DFT results

The band of the bend of OH bonded to Hf and Si (one mode per cell) at the reacting site before the step O-H* + O-HfBr3* → (O)2HfBr2* + HBr (earlier: HfBr4 binds at O-H and loses Br as HBr) on amorphous SiO2 with 4.1 OH per nm² (1.5 nm² cell) was studied in rev-vdW-DF2 (remark: not checked against measurements; one small patch, and a learned potential made the glass), where its out-of-plane IR intensity per cell equals 81 km/mol.